DFT results

According to HSEsol, Zn$_{2}$ZrTiO$_{6}$ (zinc zirconium titanium oxide) (C2/m, #12) has a calculated band gap of 3.81 eV.
According to PBE+D2, TiSiO$_{4}$ (P2, #3) (+3.6% biaxial strain in the (001) plane, other dimensions held) has a calculated band gap of 3.54 eV.
At the DFT-PBEsol level, Al$_{3}$InN$_{4}$ (aluminum indium nitride) (Pm$\bar{3}$m, #221) (on the lattice of Sc3InN4) shows a calculated band gap of 0.88 eV.
According to LDA (VWN), the Ag-Cu-Al compound AgCuAl$_{2}$ (Fm$\bar{3}$m, #225) has a calculated band gap of 0.00 eV.
According to PW91, Rb$_{2}$PbO$_{3}$ (rubidium lead oxide) (Cmc2$_{1}$, #36) (-3% biaxial strain in the (001) plane) has a calculated band gap of 1.35 eV.
At the GW (G0W0@PBE) level, LiI (Fm-3m) shows a calculated band gap of 6.03 eV. Experiment gives it a band gap of 6.1 eV (NaCl structure).
At the DFT-PBE level, the Mg-Co-Ag compound Mg$_{2}$CoAg (P4/mmm, #123) shows a calculated band gap of 0.00 eV.
At the GW (G0W0@PBE) level, B1 MgSe (+0.75% uniaxial strain along [110]) shows a calculated band gap of 2.75 eV. When unstrained MgSe (zinc blende, F-43m) is measured, the band gap is 4.05 eV (300 K).